the reaction Sc(CH3)Cl2* → ScCl2* + CH3* on Al/Sc-terminated Al3Sc(111)
functional: harmonic transition-state theory on rev-vdW-DF2
remark: this method missed its lab check on barriers
log10 of the forward rate constant in s⁻¹ (200 °C): 7.1
log10 of the forward rate constant in s⁻¹ (300 °C): 8.2
log10 of the forward rate constant in s⁻¹ (400 °C): 8.9
log10 of the backward rate constant in s⁻¹ (300 °C, per site at unit coverages): 9.3

bare (0001) face of ruthenium, (cyclopentadienyl)tris(dimethylamido)hafnium adsorbed on a full inhibitor layer of benzenethiol (bound by PhSH → C6H5* + S* + ½ H2; 1.9 per nm²), less one molecule per cell,, lateral cell area 1.57 nm², under 10 Pa of gas
functional: transition-state theory on r2SCAN+rVV10
remark: not checked against measurements; with estimated vibrations
log10 of the equilibrium fractional coverage by the intact molecule, ignoring reactions (250 °C): 0.0

gas-phase reaction [InI3]2 → 2 InI3
functional: a collision-limit estimate on r2SCAN-D4//PBE0-D3(BJ)
remark: not checked against measurements
log10 of an upper bound on the high-pressure rate constant in s⁻¹ (200 °C): 8.4
log10 of an upper bound on the high-pressure rate constant in s⁻¹ (300 °C): 10.3
log10 of an upper bound on the high-pressure rate constant in s⁻¹ (400 °C): 11.6

a rearranged form of amorphous Al2O3 with OH, after replacing 1.8 OH per nm² by F, 1.11 nm² cell
functional: HSE06//r2SCAN+rVV10
remark: one patch of a glass that a learned potential made
shift of the vacuum level from the unmodified surface (against the potential deep in the slab): 0.52 eV

vacuum-separated Hf0.5Zr0.5O2 (001) slab containing 6 cation planes and constructed from the non-centrosymmetric orthorhombic structure (space group Pca2_1), polar axis c, Hf and Zr in alternate planes, at -1.5% biaxial strain, bare, faces named by its polarization as cut
functional: r2SCAN on r2SCAN+rVV10 geometries
remark: not checked against measurements
energy of the equally strained crystal that it was cut from relative to the bulk monoclinic (P21/c) phase without strain: 85.7 meV per cation

Ni2Si in Pnma, no. 62, one F atom captured by the Si monovacancy
functional: RPBE on rescaled r2SCAN geometries
remark: not checked against measurements
log10 of the vacancies per host atom needed to trap half of the F (100 °C): -26.7
log10 of the vacancies per host atom needed to trap half of the F (400 °C): -15.4
log10 of the vacancies per host atom needed to trap half of the F (800 °C): -10.1

ZrO2 in Pca21, no. 29, H on the O site, substitutional site 4a, first coordination shell 3 × Zr and 1 × O, average site-to-neighbour distance 2.23 Å
functional: r2SCAN with HSE06 band edges
remark: the carriers may be the host's own; a further charge may be stable; this method missed its lab check
highest stable charge: 1 e
lowest stable charge: -1 e

copper substituting for aluminum at the (211) twin boundary in θ-CuAl2, Γ = 1/0.74 nm⁻² (antisite atoms)
functional: DFT-PBEsol
remark: not checked against measurements
Rice-Wang change in the work of separation per antisite atom (negative if embrittling) (antisite atom at its most stable site on either fracture surface): -0.03 eV

gaseous RhF5⁺, quartet, cation of: rhodium pentafluoride
functional: r2SCAN-D4//ωB97X-D3(BJ)
electronic energy of the doublet relative to the quartet: 0.61 eV

4H-SiC in P63mc, no. 186, Rh on the Si site, 4H phase, 1×10²⁰ cm⁻³ defects on Si h sites, charge state +1, without free-carrier scattering, orientationally averaged
functional: PBEsol (partly with r2SCAN force constants) + T-matrix and Boltzmann transport
remark: the same calculation in r2SCAN missed its lab check on dopants that give free carriers; the defect's scattering is probably a little low; from a small supercell, whose images affect the defect strongly
lattice thermal conductivity at 300 K (free paths limited by boundaries to 20 nm): 24.8 W/(m K)
lattice thermal conductivity at 300 K (free paths limited by boundaries to 100 nm): 52.4 W/(m K)
lattice thermal conductivity at 300 K (free paths limited by boundaries to 1000 nm): 85.7 W/(m K)

I⁺ + F⁻ ion-pair channel in gas-phase electron–IF collisions
functional: r2SCAN-D4//ωB97X-D3(BJ)
remark: not checked against measurements
thermochemical threshold energy at 0 K: 9.79 eV

bare Ir(111), C atom (bonded to H and 2 C, and to Ir of the surface; one of 4 alike) of intact adsorbed benzotriazole, coverage 0.98 per nm²
functional: r2SCAN ΔSCF on r2SCAN+rVV10 geometries
remark: its lab check passed, but had no case like this
core-level C 1s binding energy (from the Fermi level, calibrated to one measured line): 284.38 eV

SeEt2 adsorbed on α-cristobalite SiO2(101) with 4.9 single silanols per nm², adsorbed as the whole molecule, 0.61 per square nanometre
functional: r2SCAN+rVV10
deformation energy of the surface: 0.11 eV
deformation energy of the adsorbate: 0.02 eV
interaction energy of the deformed adsorbate and surface: -0.87 eV
nonlocal dispersion term of the adsorption energy: -0.29 eV

gaseous GeI2, name: diiodogermylene
functional: ωB97M-V//ωB97X-D3(BJ)
remark: not checked against measurements
adiabatic ionization energy: 8.98 eV
adiabatic electron affinity: 1.90 eV

•N≡Ga3 center near the SiO2 interface with polar Al0.25Ga0.75N surfaces, 0.9 Å into the Al0.25Ga0.75N from interface 2, the N face, (000-1), of Al0.25Ga0.75N against SiO2, total charge +1, reaction: N-H + H on an anion → bare N + H2
functional: HISS
remark: one path at one site in one model; a lower spin state wasn't relaxed; not checked against measurements
energy of the transition state relative to the neutral dangling bond alone, H2 in the gas and a hole at the valence edge of Al0.25Ga0.75N: 0.17 eV

a-InGaZnO4, In atom (bonded to 4 O; to 5 O without the defect; 1.69 Å from the defect) at an O vacancy (charge +2; the missing O was bonded to 1 In, 1 Ga and 1 Zn; nearest metals In at 1.7 Å, Zn at 2.1 Å, Zn at 3.0 Å, Ga at 3.1 Å and Ga at 3.4 Å)
functional: HSE06 on r2SCAN geometries
remark: such values missed their lab check, which had only other elements; a learned potential made the glass; includes a lasting rearrangement of the glass
quadrupole coupling C_Q of ¹¹⁵In: -349 MHz

reaction WCp2* → W(cyclo[CCHCHCHCH])(Cp)* + H* on W(110)
functional: rev-vdW-DF2
remark: this method puts whole depositions too far uphill
reaction energy (each species adsorbed separately): -0.73 eV

bare Mo(110) vs. a-Al2O3 (7.2 OH/nm²), initial uptake of diethylzinc with no inhibitor, precursor pressure at the surface 10 Pa
functional: transition-state theory on r2SCAN+rVV10 (no better than guessing on published processes)
remark: this method missed its lab check on sticking probabilities; first steps on ideal surfaces, not a film's selectivity; one patch of a glass that a learned potential made; the slab has a lower form; this approach missed its lab check on selectivity; uptake on Mo(110) may be too high
log10 of the uptake rate on Mo(110) over that on Al2O3 (150 °C): 0.0
log10 of the uptake rate on Mo(110) over that on Al2O3 (250 °C): 0.0
log10 of the uptake rate on Mo(110) over that on Al2O3 (350 °C): 0.1

a-Si2N2O surface with 1.7 NH2 nm⁻², 3.4 OH nm⁻² and 3.4 NH nm⁻², BCl3 adsorbed, lateral cell area 1.18 nm², under 10 Pa of gas
functional: transition-state theory on rev-vdW-DF2//r2SCAN+rVV10
remark: not checked against measurements; includes a surface proton's move; one patch of a glass that a learned potential made; the slab has a lower form
log10 of the equilibrium fractional coverage by the intact molecule, ignoring reactions (250 °C): -0.7

InF3 (01-12), ligand transfer F* + SiCl2(CH3)2 → Cl* + SiFCl(CH3)2, which hands Cl to a top In atom (originally bonded to 6 F), periodic surface cell, 1.17 nm² in area
functional: RPBE//r2SCAN+rVV10
remark: not checked against measurements
adsorption energy before reaction (negative if bound): 0.37 eV
reaction energy (from the separated reactants to the separated products): -0.62 eV
reaction energy (from the separated reactants to the adsorbed products, before desorption): -0.28 eV
desorption energy of the gaseous product: -0.34 eV

polar orthorhombic (Pca21) HfO2, epitaxial constraint: polar phase (101), biaxial strain -2%, orientation chosen by lowest energy for this phase
functional: DFT (LDA)
remark: not checked against measurements
shortest edge of the pseudocubic cell: 4.878 Å
middle edge of the pseudocubic cell: 4.989 Å
longest edge of the pseudocubic cell: 5.182 Å

4-formula-unit SrTiO3 perovskite supercell with 1 La substituted for Sr and 1 Al for Ti, film orientation: (110), in-plane lattice: clamped to SrRuO3, space group: P1, configuration: lowest in energy found
functional: DFT (LDA)
remark: not checked against measurements; for one orientation of the dopants
strain energy relative to the stress-free cell: 11.3 meV per formula unit
mean in-plane stress (positive if tensile): 3.1 GPa
imposed biaxial strain (positive if tensile): 1.01 %

Mo(110)/4 ML Ru(0001)/Mo(110) (bcc/hcp/bcc) stack, layers given from bottom to top, coincidence supercell of 14:15:14 surface cells, strain ≤ 1.8%, close-packed directions rotated by 11° then 11° from one crystal to the next
functional: DFT-r2SCAN
remark: an idealized interface
interlayer spacing (between the lower Mo and the Ru): 2.27 Å
shortest Mo-Ru distance (between the lower Mo and the Ru): 2.43 Å

the reaction SiH3Br* → SiH2Br* + H* on Si-terminated Mo5Si3(110)
functional: rev-vdW-DF2
remark: the barrier may be too low, as DFT didn't follow the whole path; it probably has a faster way to split
Si-H distance in the transition state (breaking bond): 1.79 Å
magnitude of the transition state's imaginary frequency (rigid slab): 62 cm-1
net Bader charge on the adsorbate in the transition state: -0.42 e
zero-point correction to the forward barrier: -0.02 eV